First-principles data

wurtzite gallium(III) nitride (P63mc, no. 186), Ge–F defect pair (Ge(Ga)–F(i)), charge +1, spin 1/2, about C1 symmetry, nucleus: Ga with 4 N at 1.89 to 1.95 Å, 1.89 Å from the atom with the most spin by PBEsol on HSE06 geometries (remark: this charge is never the stable one; the isotropic part lacks core polarization) => gallium-69 contact hyperfine constant -88.2 MHz, anisotropic part (A∥ − a_iso)/2 of the ⁶⁹Ga hyperfine interaction 1.81 MHz
beta-Ga2O3 (C2/m), In on Ga's site next to Mg on Ga's site, charge +1, spin 1, on the Ga site with 6 O at a mean 2.00 Å and the Ga site with 6 O at a mean 2.00 Å, about C1 symmetry, nucleus: Ga with 4 O at 1.81 to 1.92 Å, 1.92 Å from the atom with the most spin by PBEsol on HSE06 geometries (remark: the isotropic part lacks core polarization) => gallium-69 contact hyperfine constant -31.9 MHz, anisotropic part (A∥ − a_iso)/2 of the ⁶⁹Ga hyperfine interaction 0.97 MHz
zinc-blende gallium(III) phosphide (F-43m, no. 216), Si–Si defect pair (Si(Ga)–Si(Ga)), charge +1, spin 1/2, about C2v symmetry, nucleus: Ga with 4 P at 2.34 to 2.37 Å, 3.86 Å from the atom with the most spin, mean of 2 alike by hybrid DFT (HSE06) (remark: the isotropic part lacks core polarization) => gallium-69 contact hyperfine constant 237 MHz, anisotropic part (A∥ − a_iso)/2 of the ⁶⁹Ga hyperfine interaction 8.66 MHz
zinc-blende GaAs (F-43m), Ga on As's site next to interstitial H, charge 0, spin 1/2, about Cs symmetry, nucleus: Ga with 4 As at 2.45 to 2.46 Å, 6.08 Å from the atom with the most spin by hybrid DFT (HSE06) (remark: the isotropic part lacks core polarization) => gallium-69 contact hyperfine constant 34.3 MHz, anisotropic part (A∥ − a_iso)/2 of the ⁶⁹Ga hyperfine interaction 7.43 MHz